1. Cu on Ti's site in amorphous Ti42Si8N50, mean over sites: RPBE on r2SCAN geometries (remark: not checked against measurements; a learned potential made the glass; other atoms move most in some hops; some hops end in hardly any well; some hops differ from the host atom's; sites were chosen for an easy hop of the host's atom) activation energy offset from titanium self-diffusion by vacancy hopping (migration energy difference minus vacancy binding energy) -0.75 eV
2. Ru substituted at the Ti position in non-crystalline Ti42Si8N50, sample mean, one value per site: r2SCAN (remark: not checked against measurements; a learned potential made the glass; some hops don't start from their lowest state; some hops differ from the host atom's; the electronic state varies in some hops; other atoms move most in some hops; sites were chosen for an easy hop of the host's atom) activation energy offset from titanium self-diffusion by vacancy hopping (migration energy difference minus vacancy binding energy) 0.18 eV
3. Cu substituted at the Ti position in non-crystalline Ti42C17N41, sample mean, one value per site: RPBE on r2SCAN geometries (remark: not checked against measurements; a learned potential made the glass; some hops end in hardly any well; some hops differ from the host atom's; sites were chosen for an easy hop of the host's atom) activation energy offset from titanium self-diffusion by vacancy hopping (migration energy difference minus vacancy binding energy) -1.06 eV
4. Al substituted at the Ti position in non-crystalline Ti42Si8N50, sample mean, one value per site: PBEsol on r2SCAN geometries (remark: not checked against measurements; a learned potential made the glass; other atoms move most in some hops; some hops differ from the host atom's; sites were chosen for an easy hop of the host's atom) activation energy offset from titanium self-diffusion by vacancy hopping (migration energy difference minus vacancy binding energy) -0.71 eV
5. Ge substituted at the Ti position in non-crystalline Ti42C17N41, sample mean, one value per site: PBEsol on r2SCAN geometries (remark: not checked against measurements; a learned potential made the glass; some hops end in hardly any well; some hops differ from the host atom's; sites were chosen for an easy hop of the host's atom) activation energy offset from titanium self-diffusion by vacancy hopping (migration energy difference minus vacancy binding energy) -1.11 eV
6. Ta substituted at the Ti position in non-crystalline Ti42Si8N50, sample mean, one value per site: RPBE on r2SCAN geometries (remark: not checked against measurements; a learned potential made the glass; other atoms move most in some hops; sites were chosen for an easy hop of the host's atom) activation energy offset from titanium self-diffusion by vacancy hopping (migration energy difference minus vacancy binding energy) 0.26 eV
7. Ru substituted at the Ti position in non-crystalline Ti38B25N37, sample mean, one value per site: r2SCAN (remark: not checked against measurements; a learned potential made the glass; the electronic state varies in some hops; some hops differ from the host atom's; sites were chosen for an easy hop of the host's atom) activation energy offset from titanium self-diffusion by vacancy hopping (migration energy difference minus vacancy binding energy) 0.80 eV
8. Ru substituted at the Ti position in non-crystalline Ru50Ti50, sample mean, one value per site: PBEsol on r2SCAN geometries (remark: the same calculation in r2SCAN missed its lab check; a learned potential made the glass; only 1 site gave a value; sites were chosen for an easy hop of the host's atom) activation energy offset from titanium self-diffusion by vacancy hopping (migration energy difference minus vacancy binding energy) 0.37 eV
9. Mo substituted at the Ti position in non-crystalline Ti35Al15N50, sample mean, one value per site: PBEsol on r2SCAN geometries (remark: not checked against measurements; a learned potential made the glass; the electronic state varies in some hops; some hops differ from the host atom's; sites were chosen for an easy hop of the host's atom) activation energy offset from titanium self-diffusion by vacancy hopping (migration energy difference minus vacancy binding energy) 0.32 eV